Formula & Space group & Case & Theory & Result \\
\hline
Ti2W2C3 & I4/mmm & - & LAK & D(E) averaged from about 0.2 eV below to about 0.2 eV above E$_F$ 0.479 states/eV per atom \\
CaLaNiCu & Amm2, no. 38 & -4.5% uniaxial strain parallel to [001] & HSEsol & D(E) averaged from about 0.2 eV below to about 0.2 eV above E$_F$ 0.562 states/eV per atom; mean magnitude of the group velocity on the Fermi surface 4.197 10⁵ m/s; elastic strain energy 5.090 meV per atom; applied uniaxial stress (σ > 0 for tension) -1.764 GPa \\